First-principles data

r2SCAN + spin-orbit coupling gives TaTe<sub>4</sub>I (P-1) a valence spin splitting of 0.00 meV, a valence spin splitting coefficient α of 0.00 eV Å, a conduction spin splitting of 0.00 meV and a conduction spin splitting coefficient α of 0.00 eV Å.
r2SCAN + spin-orbit coupling predicts that PdH<sub>6</sub>C<sub>4</sub>O<sub>4</sub> (P2<sub>1</sub>/m) has a valence spin splitting of 0.00 meV, a valence spin splitting coefficient α of 0.00 eV Å, a conduction spin splitting of 0.00 meV and a conduction spin splitting coefficient α of 0.00 eV Å.
r2SCAN + spin-orbit coupling predicts that TiAsO<sub>4</sub> (Cm) has a valence spin splitting of 0.00 meV and a conduction spin splitting of 3 meV.
r2SCAN + spin-orbit coupling gives CsCu<sub>2</sub>BrCl<sub>2</sub> (P2<sub>1</sub>/m) a valence spin splitting of 0.00 meV, a valence spin splitting coefficient α of 0.00 eV Å, a conduction spin splitting of 0.00 meV and a conduction spin splitting coefficient α of 0.00 eV Å.
r2SCAN + spin-orbit coupling gives CsLuZnS<sub>3</sub> (Cmcm) a valence spin splitting of 0.00 meV, a valence spin splitting coefficient α of 0.00 eV Å, a conduction spin splitting of 0.00 meV and a conduction spin splitting coefficient α of 0.00 eV Å.
r2SCAN + spin-orbit coupling gives NaAgSe (P4/nmm) a valence spin splitting of 0.00 meV, a valence spin splitting coefficient α of 0.00 eV Å, a conduction spin splitting of 0.00 meV and a conduction spin splitting coefficient α of 0.00 eV Å.
r2SCAN + spin-orbit coupling predicts that Ga<sub>2</sub>Ti<sub>2</sub>O<sub>7</sub> (P2<sub>1</sub>/c) has a valence spin splitting of 0.00 meV, a valence spin splitting coefficient α of 0.00 eV Å, a conduction spin splitting of 0.00 meV and a conduction spin splitting coefficient α of 0.00 eV Å.
r2SCAN + spin-orbit coupling gives ordered Cs<sub>0.5</sub>Li<sub>0.5</sub>BBr<sub>4</sub> (R-3) a valence spin splitting of 0.00 meV, a valence spin splitting coefficient α of 0.00 eV Å, a conduction spin splitting of 0.00 meV and a conduction spin splitting coefficient α of 0.00 eV Å.
r2SCAN + spin-orbit coupling predicts that Cs2RbAlAs2 (Ibam) has a valence spin splitting of 0.00 meV, a valence spin splitting coefficient α of 0.00 eV Å, a conduction spin splitting of 0.00 meV and a conduction spin splitting coefficient α of 0.00 eV Å.
r2SCAN + spin-orbit coupling gives ZrV(PO<sub>4</sub>)<sub>3</sub> (R3c) a valence spin splitting of 0.00 meV and a conduction spin splitting of 0.00 meV.
r2SCAN + spin-orbit coupling gives ZnAlAsS (R3m) a valence spin splitting of 0.00 meV and a conduction spin splitting of 0.00 meV.
r2SCAN + spin-orbit coupling gives SiO2 (C2221) a valence spin splitting of 0.00 meV and a conduction spin splitting of 0.00 meV.